First-principles data

rev-vdW-DF2//r2SCAN+rVV10 gives the reaction [C4H9S]* + MoCl5 → Cl* + [C4H9S]MoCl4 at a full inhibitor layer of butanethiol (bound by BuSH + OH* → C4H9S* + H2O; 3.0 per nm²), less one molecule per cell, on hydroxylated m-ZrO$_{2}$($\bar{1}$11) with 4.5 bridging OH/nm² (1.33 nm² surface unit cell) (remark: not checked against measurements) a reaction energy from the separated reactants to the separated products of -0.33 eV. dielectric-dependent range-separated hybrid r2SCAN gives N on Se's site in free-standing monolayer WSe2 (2H) under 2% biaxial tension a highest thermodynamically stable charge state of 1 e and a smallest stable q (signed) of -1 e. HSE06-D3//r2SCAN+rVV10 predicts that WF$_{6}$ on an a-HfO$_{2}$ surface with an OH density of 6.7 nm⁻² (intact molecule, surface coverage 0.84 nm^-2) (remark: not checked against measurements; partly dissociated, with a bond stretched by over 18%; one small patch, and a learned potential made the glass; a bond of the surface opens) has an E$_{slab}$+ads − E$_{slab}$ − E$_{ads}$,free of -1.92 eV. PBEsol predicts that interstitial O in a stack of amorphous SiO2 between Ru(0001) electrodes with 1.1 more O per nm² (1.2 Å from the electrode's outer plane at interface 1, 10.5×10¹³ per cm²) (remark: one site in one model; not checked against measurements) has a defect formation energy at the electrode Fermi level, referenced to O$_{2}$ molecules of -3.27 eV. PBEsol on r2SCAN geometries gives the (111) generalized stacking fault at the midpoint of the 1/6[11$\bar{2}$] shear in an fcc Al$_{0.917}$Si$_{0.083}$ random solid solution (unsegregated) (remark: not checked against measurements) a generalized stacking fault energy (GSFE) of 134 mJ/m². ωB97M-V//r2SCAN+rVV10 gives the etch step *OH + *OH → *O + H2O(g) (H2O forming from OH and a neighbouring OH; once the site has reacted with 2 HCl) on NiO(100) at zero adsorbate coverage (surface unit cell of 1.38 nm²) (remark: not checked against measurements; no Hubbard U; the initial surface may have a lower form) an E$_{rxn}$ to the isolated products of 1.32 eV and a ΔE$_{rxn}$ before desorption of the products of 1.44 eV. r2SCAN+rVV10//rev-vdW-DF2 predicts that solid In(C5H6ClO2)3 (C5H6ClO2 has SMILES CC(=O)C(Cl)=C(C)[O-]) (molecular crystal, space group C2/c, Z = 2 in the primitive cell, hypothetical structure based on the Fe analogue) (remark: the same calculation in rev-vdW-DF2 missed its lab check on differences between like compounds) has a static energy of sublimation ΔE$_{sub}$, phonons and molecular vibrations excluded of 164.3 kJ/mol and a heat of sublimation at 298 K (approximated as static energy − 2RT) of 159.4 kJ/mol. LDA gives zinc blende Al0.67Sc0.33N with Ge on 18.8% of the cation sites and compensating vacancies on 6.25% of the cation sites (stress-free, one quasi-random Al20Sc16Ge9N48 cell) (remark: not checked against measurements) an a-axis lattice parameter of 4.514 Å.